## monoclinic Sr2BaNbO6 [No. 12]
r2SCAN results
density: 5.061 g/cc
average nearest-neighbor distance: 2.151 Å
lattice parameter along the a axis: 10.39 Å
b: 6.058 Å
cell length c: 6.130 Å
lattice parameter β (conventional cell): 121.4 degrees

## monoclinic Fe2Pt3Cu2 [No. 12]
PBEsol results
density: 14.88 g/cc
average nearest-neighbor distance: 2.559 Å
lattice parameter along the a axis: 8.897 Å
b: 2.708 Å
cell length c: 7.671 Å
lattice parameter β (conventional cell): 95.45 degrees

## cubic WCd6 [No. 225]
PBEsol results
density: 9.733 g/cc
average nearest-neighbor distance: 2.958 Å
lattice parameter along the a axis: 8.367 Å
⟨d⟩ from the Cd site to its 10 NNs: 2.958 Å

## monoclinic C7H4Cl2Se [No. 11]
r2SCAN+D3(BJ) results
density: 2.102 g/cc
average nearest-neighbor distance: 1.297 Å
lattice parameter along the a axis: 3.899 Å
b: 12.75 Å
cell length c: 7.569 Å
lattice parameter β (conventional cell): 92.44 degrees

## Be2CdHgSe4 [I-42m]
PBEsol results
density: 6.060 g/cc
average nearest-neighbor distance: 2.359 Å
lattice parameter along the a axis: 5.507 Å
cell length c: 11.69 Å
⟨d⟩ from the Be site to its 4 NNs: 2.273 Å

## tetragonal Bi2LaAlO6 [No. 123]
r2SCAN results
density: 7.824 g/cc
average nearest-neighbor distance: 2.131 Å
lattice parameter along the a axis: 5.772 Å
cell length c: 4.331 Å
⟨d⟩ from the La site to its 6 NNs: 2.238 Å

## rhombohedral Ge7S6Se [No. 148]
r2SCAN results
density: 4.466 g/cc
average nearest-neighbor distance: 2.542 Å
lattice parameter along the a axis: 10.24 Å
cell length c: 9.568 Å
⟨d⟩ from the Ge site to its 6 NNs: 2.751 Å

## CaScIrPt [Amm2]
PBEsol results
remark: doubtful
density: 10.38 g/cc

## triclinic Au2CuPO4 [No. 1]
PBEsol results
density: 7.867 g/cc
average nearest-neighbor distance: 1.709 Å
lattice parameter along the a axis: 4.624 Å
b: 4.912 Å
cell length c: 5.753 Å
⟨d⟩ from the P site to its 4 NNs: 1.555 Å

## NiAs-type ZrTe
r2SCAN results
density: 7.533 g/cc
average nearest-neighbor distance: 2.932 Å
lattice parameter along the a axis: 3.757 Å
cell length c: 7.891 Å
shortest Zr nearest-neighbor distance: 2.932 Å
measured: a = 3.95 Å (NiAs type)

## monoclinic ordered Hg0.5Zn0.5Se [No. 8]
PBEsol results
density: 6.882 g/cc
average nearest-neighbor distance: 2.499 Å

## cubic TaCuAgAl [No. 216]
r2SCAN results
density: 10.18 g/cc
average nearest-neighbor distance: 2.718 Å
lattice parameter along the a axis: 6.278 Å
⟨d⟩ from the Cu site to its 8 NNs: 2.718 Å

## trigonal InPbGaF6 [No. 149]
r2SCAN results
density: 5.135 g/cc
average nearest-neighbor distance: 2.067 Å
lattice parameter along the a axis: 6.007 Å
cell length c: 5.235 Å
⟨d⟩ from the Pb site to its 6 NNs: 2.457 Å

## cubic PtN2 [No. 205], +1% uniaxial strain along [001]
HSE06 results
density: 13.44 g/cc
average nearest-neighbor distance: 1.632 Å
shortest Pt–neighbor distance in the first coordination shell: 2.066 Å
maximum distance from Pt to its first-shell neighbors: 2.083 Å
strain averaged over the two transverse directions: -0.103 %

## tetragonal CrCo4Rh2Pd [No. 115]
PBEsol results
remark: doubtful
density: 10.46 g/cc
average nearest-neighbor distance: 2.523 Å
lattice parameter along the a axis: 3.616 Å
cell length c: 7.283 Å
⟨d⟩ from the Co site to its 12 NNs: 2.563 Å

## orthorhombic MnPd2 [No. 63]
PBEsol results
remark: not the ground state
density: 10.27 g/cc
average nearest-neighbor distance: 2.651 Å
lattice parameter along the a axis: 2.829 Å
b: 13.76 Å
cell length c: 4.451 Å
⟨d⟩ from the Pd site to its 12 NNs: 2.740 Å

## tetragonal CeTi2B2 [No. 139]
r2SCAN results
density: 5.936 g/cc
average nearest-neighbor distance: 2.277 Å
lattice parameter along the a axis: 3.793 Å
cell length c: 10.01 Å
⟨d⟩ from the Ce site to its 16 NNs: 2.984 Å

## AuPb [P21/m]
PBEsol results
density: 14.31 g/cc
average nearest-neighbor distance: 2.923 Å
lattice parameter along the a axis: 3.950 Å
b: 4.280 Å
cell length c: 5.871 Å
lattice parameter β (conventional cell): 109.1 degrees

## monoclinic Cs3SnSb3 [No. 8]
r2SCAN results
density: 4.606 g/cc
average nearest-neighbor distance: 3.332 Å
lattice parameter along the a axis: 19.12 Å
b: 4.422 Å
cell length c: 7.592 Å
lattice parameter β (conventional cell): 97.48 degrees

## monoclinic Zr2CrWN4 [No. 12]
r2SCAN results
density: 9.154 g/cc
average nearest-neighbor distance: 2.154 Å
lattice parameter along the a axis: 9.857 Å
b: 3.139 Å
cell length c: 5.689 Å
lattice parameter β (conventional cell): 102.1 degrees

## orthorhombic Mo3Al3Co2 [No. 25]
PBEsol results
density: 7.341 g/cc
average nearest-neighbor distance: 2.525 Å
lattice parameter along the a axis: 2.677 Å
b: 4.476 Å
cell length c: 9.188 Å
⟨d⟩ from the Al site to its 12 NNs: 2.699 Å

## BSiSbN4 [R3]
HSE06 results
density: 3.546 g/cc
average nearest-neighbor distance: 1.552 Å
lattice parameter along the a axis: 4.839 Å
cell length c: 15.01 Å
⟨d⟩ from the Sb site to its 4 NNs: 1.955 Å

## orthorhombic Zr2CoPd3Ge3 [No. 38]
PBEsol results
density: 9.130 g/cc
average nearest-neighbor distance: 2.564 Å
lattice parameter along the a axis: 3.969 Å
b: 10.58 Å
cell length c: 6.745 Å
⟨d⟩ from the Zr site to its 11 NNs: 2.926 Å

## Li3AcSb2 [P-3m1]
PBEsol results
density: 5.736 g/cc
average nearest-neighbor distance: 2.896 Å
lattice parameter along the a axis: 4.657 Å
cell length c: 7.574 Å
⟨d⟩ from the Sb site to its 4 NNs: 2.796 Å

## monoclinic Co5Pd2 [No. 12]
PBEsol results
density: 10.27 g/cc
average nearest-neighbor distance: 2.504 Å
lattice parameter along the a axis: 8.082 Å
b: 3.592 Å
cell length c: 5.722 Å
lattice parameter β (conventional cell): 98.81 degrees

## monoclinic Hg2Mg3Se3Te2 [No. 8]
HSE06 results
density: 5.327 g/cc
average nearest-neighbor distance: 2.640 Å
lattice parameter along the a axis: 14.66 Å
b: 4.420 Å
cell length c: 10.73 Å
lattice parameter β (conventional cell): 120.0 degrees

## rhombohedral Zr2V2C3N [No. 166]
r2SCAN results
density: 6.386 g/cc
average nearest-neighbor distance: 2.195 Å
lattice parameter along the a axis: 3.148 Å
cell length c: 30.40 Å
⟨d⟩ from the V site to its 6 NNs: 2.139 Å

## tetragonal AuCu3 [No. 129]
r2SCAN results
density: 12.33 g/cc
average nearest-neighbor distance: 2.517 Å
lattice parameter along the a axis: 2.911 Å
cell length c: 12.32 Å

## orthorhombic Nb3Mo2Co [No. 65]
r2SCAN results
density: 9.120 g/cc
average nearest-neighbor distance: 2.735 Å
lattice parameter along the a axis: 4.516 Å
b: 13.55 Å
cell length c: 6.303 Å
⟨d⟩ from the Co site to its 8 NNs: 2.743 Å

## monoclinic ZrSeTe [No. 8]
r2SCAN+D3(BJ) results
density: 5.787 g/cc
average nearest-neighbor distance: 2.753 Å
lattice parameter along the a axis: 13.05 Å
b: 7.778 Å
cell length c: 9.301 Å
lattice parameter β (conventional cell): 133.6 degrees

## hexagonal Ba2CoNiSb2 [No. 187]
PBEsol results
density: 6.523 g/cc
average nearest-neighbor distance: 2.849 Å
lattice parameter along the a axis: 4.358 Å
cell length c: 9.839 Å
⟨d⟩ from the Co site to its 3 NNs: 2.516 Å

## Cu2ZnSnS2Se2 [C2]
r2SCAN results
density: 5.174 g/cc
average nearest-neighbor distance: 2.348 Å
lattice parameter along the a axis: 12.44 Å
b: 5.536 Å
cell length c: 5.550 Å
lattice parameter β (conventional cell): 116.4 degrees